Computed values

When ZrWMo2Si8 (space group P4/mmm) is calculated with PET-OMat-S (machine-learned potential), the elastic constant C44 is 151.9 GPa, the Poisson's ratio (Hill average) is 0.203, the longitudinal speed of sound in a polycrystal is 7.296 km/s, the transverse speed of sound in a polycrystal is 4.452 km/s and the elastic Debye temperature is 603.1 K.